LAK run on NiCoAsP [Pmm2, orthorhombic] finished: D(E) averaged from about 0.4 eV below to about 0.4 eV above EF = 0.521 states/eV per atom